Mn1 Pt7 Si2 in I4/mmm, (100) surface plane, 3.9 Å thick | LDA (remark: not the ground state) | net magnetization 0.47 μ_B/atom
Co1 Ni1 in Pnma | HSE06 | net magnetization 1.33 μ_B/atom; vs experiment: Co0.5Ni0.5 (alloy, Fm-3m): saturation moment per atom = 1.14 μB
Pd2NiF8 in C2/m | LDA+SOC (remark: not the ground state; doubtful) | net magnetization 0.19 μ_B/atom
Co1 Rh1 in P-3m1 | HISS | net magnetization 1.67 μ_B/atom